DFT results

In2Ga2As3Sb [R3m] was studied in PET-MAD-S 1.6 (machine-learned potential), where its lowest optical phonon frequency at Γ (imaginary shown as negative) equals 37.76 cm^-1.

Within DFT-LDA, trigonal CoAuAl3 [P3m1] is found to have a lattice constant a of 4.091 Å, a cell length c of 5.078 Å, a density of 7.601 g/cm^3, a nearest-neighbor distance averaged over all atoms of 2.444 Å and a shortest interatomic contact of 2.392 Å.

Within DFT (PBE), orthorhombic Ta3MoCo2 (110) [Fmm2] (thickness t = 4.3 Å) is found to have a theoretical bandgap of 0.00 eV.

rhombohedral ScGaO3 [R3c] was studied in DFT (PBEsol), where its one-third of the trace of the high-frequency dielectric tensor equals 4.671, its direction-averaged n(0) equals 2.161 and its n_e − n_o equals -0.053.

beta-CsCl (001) (thickness t = 10.3 Å) was studied in HSE06 hybrid DFT, where its E_vac − E_VBM equals 6.67 eV. Experiment gives CsCl (Pm-3m) an ionisation energy of 7.71 eV (photoelectric threshold).

L10 NiFe (110) [P4/mmm] (thickness t = 3.5 Å) was studied in SevenNet-l3i5 (machine-learned potential), where its γ_surf equals 1.65 J m-2.

Sb substituting for Pb in PbF2 [Fm-3m] (1 in 8) was studied in DFT (PBE), where its net spin magnetization integrated over the cell equals 1 μ_B and its maximum site-projected spin moment equals 0.971 μ_B.

Within DFT (PBE), Ge incorporated on the Sb sublattice in A15 Ta3Sb (1 in every 8 substituted) is found to have an average DOS within approximately ±0.4 eV of the Fermi level of 0.518 states/eV per atom.